compound  space group  theory  formation energy from the elements [eV/atom]
NiZnGa  P42/mmc  r2SCAN+rVV10  -0.28
In4GeS4  Pa-3  HSE06 hybrid DFT  -0.58
BiCuW2O8  P-1  HSE06 hybrid DFT  -1.72
Ca8MnGe7O24  P-1  r2SCANh  -2.49
LaRh2Sb2  P4/nmm  r2SCAN meta-GGA  -0.94
B13C2  R-3m  r2SCAN meta-GGA  -0.09
TiCoNi2  Amm2  DFT (PBEsol)  -0.42
ZrTaO4  P21/c  HSE06 hybrid DFT  -3.05
VCoSi  Pnma  r2SCAN meta-GGA  -0.55
ordered In0.25Ga0.75N  Pmn21  r2SCAN+rVV10  -0.56
SVPO  C2/m  r2SCAN meta-GGA  -1.82
Hf2Ti3Si4  P21/c  r2SCAN meta-GGA  -0.91